First-principles data

Q: What does HSE06 give for Sc on Si's site in Si2N2O [Cmc21] (net spin 1 μB at charge 0 and 0 μB at charge -1)?
A: The acceptor level (-1/0) above E$_{v}$ is 0.83 eV and the acceptor level (-1/0) below E$_{c}$ is 5.76 eV.

Task: estimate the DD-r2SCAN result for B on C's site next to Mg on Si's site in 4H-SiC [P63mc] (in its lowest form at each charge) (remark: its two charges lie on unlike sites or axes; not checked against measurements).
Answer: double acceptor level (-2/-1) above E$_{v}$ 1.99 eV, ∂(ε(-1/-2) − E$_{VBM}$)/∂P 6 meV/GPa and rate of change with pressure of E$_{C}$ − E$_{T}$ for the (-1/-2) level -3 meV/GPa

Task: estimate the HSE06 result for a nickel atom occupying a zirconium lattice site (NiZr) in monoclinic ZrO$_{2}$ (net magnetization 1 μB (q = -1), 2 μB (q = -2)).
Answer: double acceptor level (-2/-1) above E$_{v}$ 1.40 eV and double acceptor level (-2/-1) below E$_{c}$ 3.89 eV

Task: estimate the HSE06 result for the zinc-vacancy pair (ZnGa–VGa) in Ga1 In1 O4 Zn1 [P2/m, #10] (ordered cations, spin moment of 0 μB in the -2 charge state and 1 μB in the -3 charge state, with the -2 state in a metastable geometry) (remark: one charge is never the lowest (negative U); may be a broken-symmetry spin state; the pair isn't bound at some charges).
Answer: triple acceptor level (-3/-2) above E$_{v}$ 1.51 eV and triple acceptor level (-3/-2) below E$_{c}$ 1.51 eV